Crystal, Case, Functional, Remark, Result
decomposition of AlI3* to AlI2* + I* over aluminum-terminated Al3Ti(110) with preadsorbed chlorine (10.0 atoms/nm²), slab area 1.4 × 10⁻¹⁴ cm² per cell, harmonic transition-state theory on rev-vdW-DF2, "this method missed its lab check on clean surfaces' barriers; the layer has a lower arrangement that the search missed; the surface itself rearranges; may include a further rebuilding of the surface; may be too fast, as any rise to the separated fragments isn't counted", log10 of the unblocked reaction probability per gas-surface encounter at 300 °C (no blocking by the layer) -9.5
N2H4* → 2 NH2* on Cp-precovered Ru(10-15) (1.8 Cp/nm²), slab area 1.69 × 10⁻¹⁴ cm² per cell, harmonic transition-state theory on r2SCAN+rVV10//rev-vdW-DF2, the same calculation in rev-vdW-DF2 missed its lab check on clean surfaces' barriers; any barrier to entering the layer is left out, log10 of the unblocked reaction probability per gas-surface encounter at 300 °C (no blocking by the layer) 0.0
"Al(N(CH3)2)3* → Al(N(CH3)2)2* + N(CH3)2* over NiAl(110), Al/Ni-terminated, at 3.7 preadsorbed PF3 per nm²", slab area 1.64 × 10⁻¹⁴ cm² per cell, harmonic transition-state theory on RPBE//rev-vdW-DF2, "may be too fast, as any rise to the separated fragments isn't counted", log10 of the unblocked reaction probability per gas-surface encounter at 300 °C (no blocking by the layer) -34.8
the reaction N2H4* → 2 NH2* on Mo(321) precovered with 6.3 Br per nm², 1.11 nm² cell, harmonic transition-state theory on optB88-vdW//rev-vdW-DF2, the same calculation in rev-vdW-DF2 missed its lab check on clean surfaces' barriers; any barrier to entering the layer is left out, log10 of the unblocked reaction probability per gas-surface encounter at 300 °C (no blocking by the layer) 0.0
reaction Ti(N(CH3)2)3(Cp)* → Ti(CH3NCH2)(N(CH3)2)2(Cp)* + H* on Si/Ti-terminated C54-TiSi2(131) (axes a < b < c), -, harmonic transition-state theory on optB88-vdW//rev-vdW-DF2, "the same calculation in rev-vdW-DF2 missed its lab check on barriers; the barrier may be too low, as DFT didn't follow the whole path", log₁₀ of the surface reaction probability per collision from the gas phase at 300 °C 0.0
Al(CH3)3* → Al(CH3)2* + CH3* on PF3-precovered (2.9 nm⁻²) Al/Ir-terminated IrAl(110), slab area 1.02 × 10⁻¹⁴ cm² per cell, harmonic transition-state theory on RPBE//rev-vdW-DF2, "no saddle, as the path falls straight to the products", log10 of the unblocked reaction probability per gas-surface encounter at 300 °C (no blocking by the layer) -9.5
elementary step SiH4* → SiH3* + H* on the Si termination of tetragonal MoSi2(112) at 6.5 nm⁻² I precoverage, slab area 1.24 × 10⁻¹⁴ cm² per cell, harmonic transition-state theory on RPBE//rev-vdW-DF2, the layer has a lower arrangement that the search missed; the surface itself rearranges, log10 of the unblocked reaction probability per gas-surface encounter at 300 °C (no blocking by the layer) -21.1
surface reaction SiH3CH3* → SiH2CH3* + H* on silicon-terminated Mo3Si(110) precovered with 3.7 PF3/nm², slab area 1.35 × 10⁻¹⁴ cm² per cell, harmonic transition-state theory on RPBE//rev-vdW-DF2, "the saddle has no imaginary mode on a rigid slab; the layer rearranges into a higher form than its reference, and a lower one may exist", log10 of the unblocked reaction probability per gas-surface encounter at 300 °C (no blocking by the layer) -7.1
reaction SiH2Cl2* → SiH2Cl* + Cl* on Si-terminated NbSi2(10-12) precovered with 9.1 Cl per nm², slab area 1.53 × 10⁻¹⁴ cm² per cell, harmonic transition-state theory on RPBE//rev-vdW-DF2, "the layer has a lower arrangement that the search missed; the surface itself rearranges; counts from the reactant's rearranged layer; the top may be too high, as its layer is in a higher form than the reactant's; the search may have missed a lower arrangement of the layer; may include a further rebuilding of the surface; any barrier to entering the layer is left out; only an estimate, as no saddle converged", log10 of the unblocked reaction probability per gas-surface encounter at 300 °C (no blocking by the layer) -32.9
fragmentation of surface-bound SiH3CH3 into CH3 and SiH3 adsorbates on Si-terminated CoSi2(111) after preadsorption of 9.9 × 10¹⁴ Cl atoms/cm², slab area 1.12 × 10⁻¹⁴ cm² per cell, harmonic transition-state theory on r2SCAN+rVV10//rev-vdW-DF2, "the same calculation in rev-vdW-DF2 missed its lab check on clean surfaces' barriers; the layer has a lower arrangement that the search missed; the surface itself rearranges; may include a further rebuilding of the surface; no saddle, and the path may rise further", log10 of the unblocked reaction probability per gas-surface encounter at 300 °C (no blocking by the layer) -28.1
SiH3N(CH3)2* → SiH2N(CH3)2* + H* on the Si-terminated tetragonal WSi2(112) surface with 4.8 CH3/nm² preadsorbed, slab area 1.24 × 10⁻¹⁴ cm² per cell, harmonic transition-state theory on RPBE//rev-vdW-DF2, "the surface itself rearranges; may be too fast, as any rise to the separated fragments isn't counted", log10 of the unblocked reaction probability per gas-surface encounter at 300 °C (no blocking by the layer) -28.0
"elementary step Ni(CH2CHCH2)2* → Ni(CH2CHCH2)(CH2CHCH)* + H* on NiSi(111) (Ni/Si termination, I precoverage 5.2 nm⁻²)", slab area 1.16 × 10⁻¹⁴ cm² per cell, harmonic transition-state theory on RPBE//rev-vdW-DF2, "the layer rearranges into a higher form than its reference, and a lower one may exist; may be too fast, as any rise to the separated fragments isn't counted", log10 of the unblocked reaction probability per gas-surface encounter at 300 °C (no blocking by the layer) -31.1
the reaction AlCl3* → AlCl2* + Cl* on Al-terminated γ-TiAl(110) precovered with 8.8 Cl per nm², 1.37 nm² cell, harmonic transition-state theory on rev-vdW-DF2, "this method missed its lab check on clean surfaces' barriers; the layer has a lower arrangement that the search missed; the surface itself rearranges; the layer rearranges into a higher form than its reference, and a lower one may exist; the search may have missed a lower arrangement of the layer; may include a further rebuilding of the surface; the layer is metastable; only an estimate, as no saddle converged; may be too fast, as any rise to the separated fragments isn't counted", log10 of the unblocked reaction probability per gas-surface encounter at 300 °C (no blocking by the layer) -8.6
CH3CH2I(ads) → C2H5(ads) + I(ads) on Ir(111) at a CH2CHCH2 precoverage of 2.9 nm⁻², slab area 1.03 × 10⁻¹⁴ cm² per cell, harmonic transition-state theory on r2SCAN+rVV10//rev-vdW-DF2, "the same calculation in rev-vdW-DF2 missed its lab check on clean surfaces' barriers; the program warned about an electronic state; the layer rearranges into a higher form than its reference, and a lower one may exist; any barrier to entering the layer is left out", log10 of the unblocked reaction probability per gas-surface encounter at 300 °C (no blocking by the layer) 0.0
cleavage of Si3H8* into SiH3SiH2SiH2* + H* on a δ-Ni2Si(100) slab (cell axes b < a < c) terminated by Ni and pre-covered by 5.7 Cl per nm², slab area 1.05 × 10⁻¹⁴ cm² per cell, harmonic transition-state theory on RPBE//rev-vdW-DF2, -, log10 of the unblocked reaction probability per gas-surface encounter at 300 °C (no blocking by the layer) -10.7
the reaction CH3CH(CH3)OH* → CH3CH(CH2)OH* + H* on Rh(111) precovered with 3.0 CH2CHCH2 per nm², 1.01 nm² cell, harmonic transition-state theory on RPBE//rev-vdW-DF2, "any barrier to entering the layer is left out; may be too fast, as any rise to the separated fragments isn't counted", log10 of the unblocked reaction probability per gas-surface encounter at 300 °C (no blocking by the layer) -17.9